{"compound": "Cl substituting for Ru at the RuAl(110)/N-terminated TiN(111) coincidence interface", "system": "solute on an Ru site 1.3 Å from the interface, one per 1.64 nm², 13:21 cell match, 11.3° rotation, TiN strain 1.7% and -1.2%", "method": "r2SCAN", "remark": "not checked against measurements; an idealized interface, with no sites tried inside the TiN", "segregation energy from a substitutional site in bulk RuAl (negative if bound) [eV]": -1.69}
{"compound": "Cl substituting for Ru at the Σ9 (221)[1-10] symmetric tilt grain boundary in CsCl-type RuAl", "system": "replacing Ru at the most open boundary site, coverage of one solute atom per 0.80 nm²", "method": "r2SCAN", "remark": "not checked against measurements", "segregation energy from a substitutional site in bulk RuAl (negative if bound) [eV]": -0.60}
{"compound": "Si substituting for Ru at the coincidence interface of RuAl(110) with Si-terminated 3C-SiC(111)", "system": "solute on an Ru site 3.2 Å from the interface, one per 1.64 nm², 13:20 cell match, 16.1° rotation, SiC strain 0.8% and -1.3%", "method": "r2SCAN", "remark": "not checked against measurements; an idealized interface, with no sites tried inside the SiC; the host has moments that may be an artifact", "segregation energy from a substitutional site in bulk RuAl (negative if bound) [eV]": -0.43}
{"compound": "Si substituting for Al at the metastable form of the coincidence interface of RuAl(110) with O-terminated α-quartz SiO2(0001)", "system": "substituting on the most compressed Al site, one solute atom per 1.26 nm², matched at 10:6 surface cells, rotated by 0°, SiO2 strained by 1.1% and -1%", "method": "r2SCAN", "remark": "not checked against measurements; an idealized interface, with no sites tried inside the SiO2; the partner has distorted; the clean interface may be only metastable; may not be fully relaxed; the host has moments that may be an artifact; the interface was relaxed in a higher electronic state", "segregation energy from a substitutional site in bulk RuAl (negative if bound) [eV]": -0.27}
{"compound": "S substituting for Ru at the coincidence interface of RuAl(110) with Ta-terminated WC-type TaN(0001)", "system": "substituting on the most compressed Ru site, one solute atom per 1.51 nm², matched at 6:10 surface cells, rotated by 24.7°, TaN strained by 1.6% and -0.5%", "method": "r2SCAN", "remark": "not checked against measurements; an idealized interface, with no sites tried inside the TaN", "segregation energy from a substitutional site in bulk RuAl (negative if bound) [eV]": 0.11}